Calculated properties

When the neutral O interstitial (Oᵢ) in GaNbMg₁₄ in P-6m2, #187 (32-site supercell, all Δμ = 0 relative to the elemental phases) is calculated with r²SCAN, the formation enthalpy is -4.67 eV.

We ran r²SCAN on a neutral Y-site vacancy (V_Y) (site 2 of 3) in Y₅TeSe₅ in P-1, #2 (33-site supercell, all Δμ = 0 relative to the elemental phases) and found that its formation enthalpy is 1.48 eV.

When a neutral Zn-site vacancy (V_Zn) (4-fold site) in AlZn₃Pd₄Sr₂ in P-4m2, #115 (30-site supercell, all Δμ = 0 relative to the elemental phases) is calculated with HSE06 (remark: doubtful: it includes the strain energy of another functional's geometry), the formation enthalpy is 1.12 eV.

When a neutral Hf-site vacancy (V_Hf) (14-fold site) in CoHf₃ in Cmcm, #63 (in the cobalt-rich limit, using a cell of 24 atoms) is calculated with GGA-PBEsol, the formation enthalpy is 2.59 eV.

When the neutral Cu interstitial (Cuᵢ) in Zn₅CdMg₂O₈ in R3m, #160 (48-site supercell, all Δμ = 0 relative to the elemental phases) is calculated with N12 (remark: doubtful: it includes the strain energy of another functional's geometry), the formation enthalpy is 2.23 eV.

When a neutral Y interstitial (Yᵢ) in ScY₃Ca₄Te₈ in R-3m, #166 (32-site supercell, all Δμ = 0 relative to the elemental phases) is calculated with PET-MAD-S 1.6 (machine-learned potential), the formation enthalpy is 2.54 eV.

We ran OFR2 on a neutral Cs-site vacancy (V_Cs) (site 1 of 2) in Cs₃As₂Cl₉ in P-3m1, #164 (28-site supercell, all Δμ = 0 relative to the elemental phases) (remark: doubtful: it includes the strain energy of another functional's geometry) and found that its formation enthalpy is 4.98 eV.

When a neutral S-site vacancy (V_S) (next to 2 Cd and 4 Mg) in Cd₂Mg₂S₃Se in Cmmm, #65 (32-site supercell, all Δμ = 0 relative to the elemental phases) is calculated with SevenNet-0 (machine-learned potential), the formation enthalpy is 3.32 eV.